[r²SCAN] CaNb2O(P4O13)(P2O7) (C2/m): ε∞ (r2SCAN) = 2.84